DFT results

We ran DFT (LDA) on MnBiO4 (I4_1/amd) (spins 90° spiral) and found that its magnetic moment per atom is 0.0 μB/atom.
We ran DFT-HSE06 on dimanganese diphosphate (C2/m) (on the lattice of Co2P2O7) and found that its magnetic moment per atom is 0.9 μB/atom.
When Cs2CrClBr5 (I4mm) (spins alternating (001) planes) is calculated with DFT-PBEsol, the magnetic moment per atom is 0.0 μB/atom.
We ran vdW-DF-cx on V2CrIr9 (P4/mmm) and found that its magnetic moment per atom is 0.1 μB/atom.
When RaMoF6 (R-3m) (-2% biaxial strain in the (11-20) plane) is calculated with r2SCANh, the magnetic moment per atom is 0.2 μB/atom.
When FeCo4Ga3 (P4/mmm) is calculated with PBEsol+SOC, the magnetic moment per atom is 0.7 μB/atom.
When VRuFeIn (F-43m) (on the lattice of TaRuFeIn) is calculated with DFT-PBEsol, the magnetic moment per atom is 0.0 μB/atom.
When ScNiCr2O6 (R3) is calculated with DFT-r2SCAN, the magnetic moment per atom is 0.3 μB/atom.